{"compound": "Zn3MoO6", "space_group": "No. 5", "method": "DFT-r2SCAN", "shear modulus [GPa]": 28, "Young's modulus E [GPa]": 79}
{"compound": "Cu2RhTiO6", "space_group": "No. 166", "method": "DFT-r2SCAN", "maximum atomic magnetic moment μ_max [μB]": 0.79, "μ_0M_s [T]": 0.00, "magnitude of the spin polarization at the Fermi level [%]": 0.00, "E(lowest non-FM order) − E(FM) [meV per magnetic atom]": -8}
{"compound": "Eu3Cu2Se4", "space_group": "No. 58", "method": "DFT-r2SCAN", "formation energy per atom [eV per atom]": -1.50}
{"compound": "Na2CoAlO4", "space_group": "No. 13", "method": "DFT-r2SCAN", "density ρ [g/cc]": 4.36, "ΔE vs. competing phases [meV/atom]": 14, "energy of cohesion [eV per atom]": 4.92}
{"compound": "GeSi2O6", "space_group": "No. 153", "method": "DFT-r2SCAN", "density ρ [g/cc]": 3.21, "ΔE vs. competing phases [meV/atom]": 35, "energy of cohesion [eV per atom]": 5.95}
{"compound": "TiNb2O7", "space_group": "No. 14", "system": "no spin", "method": "r²SCAN+rVV10", "density ρ [g/cc]": 5.04, "energy of cohesion [eV per atom]": 6.90, "measured": "TiNb2O7 (monoclinic, C2/m): density = 4.34 g/cm³"}
{"compound": "cubic Laves phase HoIr2", "method": "DFT-r2SCAN", "density ρ [g/cc]": 17.26, "ΔE vs. competing phases [meV/atom]": -143, "N(E_F) [per eV per atom]": 0.52}
{"compound": "Zn3Sb2P4", "space_group": "No. 4", "method": "r²SCAN+rVV10", "V/N [Å³ per atom]": 23.0}